Simulation summary

Co8N (Fm-3m), (111) surface, 8.2 Å film
functional: r2SCAN
calculated band gap: 0.00 eV

TiP2O6F2 (P-3m1), nanosheet, 1 layer
functional: HISS
calculated band gap: 5.00 eV